formula; space group; method; volume [Å³ per atom]
Pt4ScLa2Ge3; P-4m2, no. 115; r2SCAN; 20.1
ZnCaP2O7; P21/c, no. 14; r2SCAN; 12.0
Sc2MgBiO6; R3, no. 146; r2SCAN; 12.3
Ti10BaS16; P-1, no. 2; r2SCAN; 19.4
V3Ti3N; Fd-3m, no. 227; r2SCAN; 13.3
CuPt3Ba2Sb4; P-4m2, no. 115; r2SCAN; 24.2
V4Cu3Te8; R3m, no. 160; r2SCAN; 24.5
Sn8FeLa4; Pmm2, no. 25; r2SCAN; 28.4
Ni5Ga3Sn2; Cmcm; r2SCAN; 14.1
CrCo2O5; C2/c, no. 15; r²SCAN+U; 9.1
InMn8Hf3; P3m1, no. 156; r2SCAN; 15.9
Ir3RuTi4; Fmmm, no. 69; r2SCAN; 14.8
Co3FeLa2; Cm, no. 8; r2SCAN; 17.1
C12H8CdN10S2; Aea2, no. 41; r²SCAN+rVV10; 12.3
CrSc3C4; Immm, no. 71; r2SCAN; 11.5
FeGdKO3; Cmcm, no. 63; r²SCAN+U; 17.3